DFT results

Formula & Space group & Functional & Largest component of the Pockels tensor [pm/V] & max. electro-optic FOM (n³r) [pm/V] & Maximum electro-optic figure of merit n³r/ε (ε along the field) [pm/V] \\
\hline
ZnBaB2O5 & No. 5 & DFT-r2SCAN & 2.89 & 14.4 & 1.86 \\
Mg2CdZn2Se5 & Imm2 & r²SCAN and r²SCAN+rVV10 & 2.51 & 32.1 & 3.83 \\